Computed values

Compound  System  Functional  Remark  Mean length of the bonds involved in the stretch [angstrom]  Interatomic force constant along the bond axis, from the Cartesian Hessian [eV/Å²]  Contribution of the assigned motion to the band [%]
amorphous SiO2 surface carrying 4.1 × 10¹⁴ OH/cm²  band of the C-C stretch of CH bonded to two C and Ru (mixed with the bend of CH bonded to two C and Ru; 3 modes per cell) at the reacting site before the step O-H* + O-Ru(EtCp)* → (O)2Ru* + EtCpH (earlier: Ru(EtCp)(dmpd) binds at O-H and loses dmpd as Hdmpd; dmpd = 2,4-dimethylpentadienyl), 1.5 nm² cell  r²SCAN+rVV10  one small patch, and a learned potential made the glass  1.434  27.5  45